GGA-PBEsol predicts that VNbO4 (I41md) (spins ferromagnetic) has a magnetization M of 0.33 μB per atom.

GGA-PBE predicts that AgAlSn2O6 (P4/mmm) has an E_f of -0.96 eV atom⁻¹.

GFN1-xTB (tight binding) predicts that Mo4SSe7 (Cm) (-1.6% uniaxial deformation along [010]) (remark: doubtful: it relaxed to a cell whose proportions differ from the given one's by over 8%) has a reciprocal of the direction-averaged inverse hole effective mass of 1.272 m_e, a strain-induced change in total energy of 1.990 meV atom⁻¹ and a tension-positive uniaxial stress of -2.028 GPa.

rev-vdW-DF2 predicts that Nb2S7SeW2 (P3m1) (-3% uniaxial deformation along [1-100]) has a calculated band gap of 0.00 eV.

PET-OMat-S (machine-learned potential) predicts that GeSiTi2 (Pmmm) (under biaxial strain of +1% in the (001) plane) has a volume per atom of 15.6 A^3/atom.

GGA-PBEsol gives BaCaTi2O6 (Pmm2) a calculated smallest valence-to-conduction band gap at the same k-point of 2.268 eV.

LDA predicts that MoNaS3 (Pm-3m) has a volume per atom of 20.2 A^3/atom.

GGA-PBE gives Co3Fe2Pt3 (P4mm) an average DOS within approximately ±0.2 eV of the Fermi level of 0.770 states/eV per atom, a spin polarization near the Fermi level of -43.87 % and a maximum spin magnetic moment on a single atom of 2.917 Bohr magnetons.

GGA-PBEsol predicts that GaInO4Zn (R3m) (under biaxial strain of -1.2% in the (0001) plane) has a volume per atom of 11.6 A^3/atom.

GGA-PBE gives BiGaO3 (P63/mmc) (remark: without LO-TO splitting) a highest Γ-point phonon frequency of 650 cm^-1.

GGA-PBE gives CEuSeZn2 (P3m1) (under biaxial strain of -2% in the (0001) plane) a perpendicular strain ε⊥ along the (0001) normal of 1.431 %.

GGA-PBE predicts that CN4Ti4V (R3m) (+0.5% uniaxial deformation along [0001]) has a strain averaged over the two transverse directions of -0.122 %.

LDA predicts that AgGaOTe (R3m) (under 2 GPa pressure) (remark: doubtful) has a ⟨vF⟩ of 6.252 10⁵ m/s.

LDA gives gamma-InSe (R3m) (-1% uniaxial strain along [0001]) a volume per atom of 27.4 A^3/atom.

GGA-PBEsol gives GaO3Sc (R3c) a volume per atom of 10.7 A^3/atom.

TPSS gives alpha-LiFeO2-type InLiO2 a reciprocal of the direction-averaged inverse hole effective mass of 1.034 m_e.

vdW-DF-cx predicts that As3BiIn3P (Amm2) has an average DOS within approximately ±0.2 eV of the Fermi level of 0.220 states/eV per atom.

MS2 gives SnSiO4 (P321) an electron band mass of 0.51 m_e.

SevenNet-l3i5+D3(BJ) (machine-learned potential) predicts that B2NP (P-6m2) (remark: doubtful: it relaxed to a cell whose proportions differ from the given one's by over 8%) has a C44 of 4.44 GPa.

EAM (force field) gives Cu5W (P6322) ([1-100]–[11-20] shear strain: +5.4%) a strain-induced change in total energy of -18.57 meV atom⁻¹ and a shear stress τ of -1.668 GPa.

PET-MAD-S 1.6+D3(BJ) (machine-learned potential) gives NbP2Ta (P1) (Cm-type ordering) a volume per atom of 15.6 A^3/atom.

GGA-PBEsol gives Sr2TiNbO6 (P4/mmm) a bulk modulus K of 185 GPa.

PET-OMat-S (machine-learned potential) predicts that Hf2Zr3C5 (R-3m) (+1% biaxial strain in the (10-10) plane) has a volume per atom of 13.0 A^3/atom.

PET-OMat-S (machine-learned potential) predicts that hcp Rh (+0.8% uniaxial deformation along [11-20]) has a strain-induced change in total energy of 0.885 meV atom⁻¹ and a tension-positive uniaxial stress of 2.482 GPa.